G0W0@ωB97X-D3(BJ)//ωB97X-D3(BJ) predicts that gaseous V(OH) (name: hydroxovanadium) (remark: not checked against measurements) has a binding energy of occupied level 7 (counted from the highest, with levels of like energy grouped) of 29.3 eV.

G0W0@ωB97X-D3(BJ)//ωB97X-D3(BJ) gives gaseous Ni(CO)3(PMe3) (name: tricarbonyl(trimethylphosphine)nickel) (remark: not checked against measurements) a binding energy of occupied level 7 (counted from the highest, with levels of like energy grouped) of 14.2 eV, a binding energy of occupied level 8 (counted from the highest, with levels of like energy grouped) of 14.5 eV, a binding energy of occupied level 9 (counted from the highest, with levels of like energy grouped) of 15.2 eV, a binding energy of occupied level 10 (counted from the highest, with levels of like energy grouped) of 15.3 eV, a binding energy of occupied level 11 (counted from the highest, with levels of like energy grouped) of 15.4 eV and a binding energy of occupied level 12 (counted from the highest, with levels of like energy grouped) of 15.4 eV.

G0W0@ωB97X-D3(BJ)//ωB97X-D3(BJ) predicts that gaseous IrHCl (name: chlorohydridoiridium) (remark: not checked against measurements) has a binding energy of occupied level 7 (counted from the highest, with levels of like energy grouped) of 12.2 eV, a binding energy of occupied level 8 (counted from the highest, with levels of like energy grouped) of 13.2 eV, a binding energy of occupied level 9 (counted from the highest, with levels of like energy grouped) of 13.4 eV, a binding energy of occupied level 10 (counted from the highest, with levels of like energy grouped) of 13.6 eV and a binding energy of occupied level 11 (counted from the highest, with levels of like energy grouped) of 24.3 eV.

G0W0@ωB97X-D3(BJ)//ωB97X-D3(BJ) gives gaseous SiCl2(OH) (name: dichloro(hydroxo)silicon) (remark: not checked against measurements) a binding energy of occupied level 7 (counted from the highest, with levels of like energy grouped) of 13.9 eV, a binding energy of occupied level 8 (counted from the highest, with levels of like energy grouped) of 13.9 eV, a binding energy of occupied level 9 (counted from the highest, with levels of like energy grouped) of 14.5 eV, a binding energy of occupied level 10 (counted from the highest, with levels of like energy grouped) of 14.9 eV, a binding energy of occupied level 11 (counted from the highest, with levels of like energy grouped) of 16.3 eV and a binding energy of occupied level 12 (counted from the highest, with levels of like energy grouped) of 16.7 eV.

G0W0@ωB97X-D3(BJ)//ωB97X-D3(BJ) gives gaseous GeCl2(NMe3) (name: dichloro(trimethylamine)germanium) a binding energy of occupied level 7 (counted from the highest, with levels of like energy grouped) of 12.3 eV, a binding energy of occupied level 8 (counted from the highest, with levels of like energy grouped) of 14.2 eV, a binding energy of occupied level 9 (counted from the highest, with levels of like energy grouped) of 15.2 eV, a binding energy of occupied level 10 (counted from the highest, with levels of like energy grouped) of 15.7 eV, a binding energy of occupied level 11 (counted from the highest, with levels of like energy grouped) of 17.1 eV and a binding energy of occupied level 12 (counted from the highest, with levels of like energy grouped) of 18.0 eV.

G0W0@ωB97X-D3(BJ)//ωB97X-D3(BJ) predicts that gaseous Ge(vinyl) (name: vinylgermanium) (remark: not checked against measurements) has a binding energy of occupied level 7 (counted from the highest, with levels of like energy grouped) of 15.1 eV, a binding energy of occupied level 8 (counted from the highest, with levels of like energy grouped) of 16.5 eV, a binding energy of occupied level 9 (counted from the highest, with levels of like energy grouped) of 19.2 eV and a binding energy of occupied level 10 (counted from the highest, with levels of like energy grouped) of 24.3 eV.

G0W0@ωB97X-D3(BJ)//ωB97X-D3(BJ) gives gaseous SiO(OH) (name: hydroxooxosilicon) (remark: not checked against measurements) a binding energy of occupied level 7 (counted from the highest, with levels of like energy grouped) of 15.6 eV, a binding energy of occupied level 8 (counted from the highest, with levels of like energy grouped) of 19.6 eV, a binding energy of occupied level 9 (counted from the highest, with levels of like energy grouped) of 20.0 eV, a binding energy of occupied level 10 (counted from the highest, with levels of like energy grouped) of 28.5 eV, a binding energy of occupied level 11 (counted from the highest, with levels of like energy grouped) of 29.2 eV and a binding energy of occupied level 12 (counted from the highest, with levels of like energy grouped) of 32.9 eV.

G0W0@ωB97X-D3(BJ)//ωB97X-D3(BJ) predicts that gaseous NiCl2(NHMe2) (name: dichloro(dimethylamine)nickel) (remark: not checked against measurements) has a binding energy of occupied level 7 (counted from the highest, with levels of like energy grouped) of 11.1 eV, a binding energy of occupied level 8 (counted from the highest, with levels of like energy grouped) of 11.2 eV, a binding energy of occupied level 9 (counted from the highest, with levels of like energy grouped) of 11.2 eV, a binding energy of occupied level 10 (counted from the highest, with levels of like energy grouped) of 11.5 eV, a binding energy of occupied level 11 (counted from the highest, with levels of like energy grouped) of 11.6 eV and a binding energy of occupied level 12 (counted from the highest, with levels of like energy grouped) of 11.8 eV.

G0W0@ωB97X-D3(BJ)//ωB97X-D3(BJ) predicts that gaseous Sn(iPr) (name: isopropyltin) (remark: not checked against measurements) has a binding energy of occupied level 7 (counted from the highest, with levels of like energy grouped) of 13.3 eV, a binding energy of occupied level 8 (counted from the highest, with levels of like energy grouped) of 13.7 eV, a binding energy of occupied level 9 (counted from the highest, with levels of like energy grouped) of 14.1 eV, a binding energy of occupied level 10 (counted from the highest, with levels of like energy grouped) of 15.3 eV, a binding energy of occupied level 11 (counted from the highest, with levels of like energy grouped) of 15.6 eV and a binding energy of occupied level 12 (counted from the highest, with levels of like energy grouped) of 15.7 eV.

G0W0@ωB97X-D3(BJ)//ωB97X-D3(BJ) predicts that gaseous ScF2 (name: scandium difluoride) (remark: not checked against measurements) has a binding energy of occupied level 7 (counted from the highest, with levels of like energy grouped) of 40.1 eV and a binding energy of occupied level 9 (counted from the highest, with levels of like energy grouped) of 40.6 eV.

G0W0@ωB97X-D3(BJ)//ωB97X-D3(BJ) predicts that gaseous Nb(O)Et3 (name: triethyloxoniobium) (remark: not checked against measurements) has a binding energy of occupied level 7 (counted from the highest, with levels of like energy grouped) of 13.2 eV, a binding energy of occupied level 8 (counted from the highest, with levels of like energy grouped) of 14.6 eV, a binding energy of occupied level 9 (counted from the highest, with levels of like energy grouped) of 14.8 eV, a binding energy of occupied level 10 (counted from the highest, with levels of like energy grouped) of 15.3 eV, a binding energy of occupied level 11 (counted from the highest, with levels of like energy grouped) of 15.6 eV and a binding energy of occupied level 12 (counted from the highest, with levels of like energy grouped) of 20.0 eV.

G0W0@ωB97X-D3(BJ)//ωB97X-D3(BJ) gives gaseous Ti(NHtBu)(OMe)3 (name: (tert-butylamido)trimethoxotitanium) (remark: not checked against measurements) a binding energy of occupied level 7 (counted from the highest, with levels of like energy grouped) of 12.0 eV, a binding energy of occupied level 8 (counted from the highest, with levels of like energy grouped) of 12.2 eV, a binding energy of occupied level 9 (counted from the highest, with levels of like energy grouped) of 13.0 eV, a binding energy of occupied level 10 (counted from the highest, with levels of like energy grouped) of 13.1 eV, a binding energy of occupied level 11 (counted from the highest, with levels of like energy grouped) of 13.8 eV and a binding energy of occupied level 12 (counted from the highest, with levels of like energy grouped) of 14.1 eV.

G0W0@ωB97X-D3(BJ)//ωB97X-D3(BJ) gives gaseous TaBr4 (name: tantalum tetrabromide) (remark: not checked against measurements) a binding energy of occupied level 7 (counted from the highest, with levels of like energy grouped) of 12.6 eV, a binding energy of occupied level 8 (counted from the highest, with levels of like energy grouped) of 12.9 eV, a binding energy of occupied level 9 (counted from the highest, with levels of like energy grouped) of 13.7 eV, a binding energy of occupied level 10 (counted from the highest, with levels of like energy grouped) of 24.1 eV and a binding energy of occupied level 11 (counted from the highest, with levels of like energy grouped) of 24.5 eV.

G0W0@ωB97X-D3(BJ)//ωB97X-D3(BJ) gives gaseous BCl(NEtMe) (name: chloro(ethylmethylamido)boron) (remark: not checked against measurements) a binding energy of occupied level 7 (counted from the highest, with levels of like energy grouped) of 13.3 eV, a binding energy of occupied level 8 (counted from the highest, with levels of like energy grouped) of 13.7 eV, a binding energy of occupied level 9 (counted from the highest, with levels of like energy grouped) of 14.4 eV, a binding energy of occupied level 10 (counted from the highest, with levels of like energy grouped) of 14.7 eV, a binding energy of occupied level 11 (counted from the highest, with levels of like energy grouped) of 14.9 eV and a binding energy of occupied level 12 (counted from the highest, with levels of like energy grouped) of 15.4 eV.

G0W0@ωB97X-D3(BJ)//ωB97X-D3(BJ) gives gaseous Co(O2CH)2 (name: bis(formato)cobalt) (remark: not checked against measurements) a binding energy of occupied level 7 (counted from the highest, with levels of like energy grouped) of 12.2 eV, a binding energy of occupied level 8 (counted from the highest, with levels of like energy grouped) of 12.3 eV, a binding energy of occupied level 9 (counted from the highest, with levels of like energy grouped) of 12.6 eV, a binding energy of occupied level 10 (counted from the highest, with levels of like energy grouped) of 12.7 eV, a binding energy of occupied level 11 (counted from the highest, with levels of like energy grouped) of 13.4 eV and a binding energy of occupied level 12 (counted from the highest, with levels of like energy grouped) of 13.9 eV.